Simulation summary

At the r²SCAN level, Fe2IrAg4Au5 [P4/mmm] shows a density of 14.59 g/cm3, an energy above the lowest-energy combination of other phases of 35 meV per atom, a cohesion energy of 3.82 eV per atom and a total DOS at the Fermi energy of 0.36 per eV per atom.